Simulation summary

With TASK, we obtain for Cl_i near the a-HfO2/a-InGaZn4O7 interface (3.2 Å into the amorphous InGaZn4O7 from interface 2, bonded to 3 Hf + 1 In + 1 Zn at charge +3, bonded to 2 Zn at charge -1) (remark: one site in one model; the glass itself may hold the carrier; not converged with the cell's size; the same calculation in HSE06 missed its lab check) a transition level above valence band of amorphous InGaZn4O7 (+1/-1) of 0.39 eV.